DFT-PBEsol run on PtAg, (10-11) film, about 9 Å thick ({20-21} on the underlying hexagonal axes), with Au for the outermost Ag finished: electronic density of states near the Fermi level (within about 0.2 eV) = 0.855 states/eV per atom
DFT-PBEsol run on Pt3Sb2 in Ibam, (110) surface, 11.1 Å film finished: electronic density of states near the Fermi level (within about 0.2 eV) = 0.469 states/eV per atom
DFT-PBEsol run on Mg6AgAl in I4/mmm finished: electronic density of states near the Fermi level (within about 0.2 eV) = 0.357 states/eV per atom
HISS run on hexagonal SnCu3 in P63/mmc, (10-10) face, 4.8 Å thin film (remark: doubtful) finished: electronic density of states near the Fermi level (within about 0.2 eV) = 0.293 states/eV per atom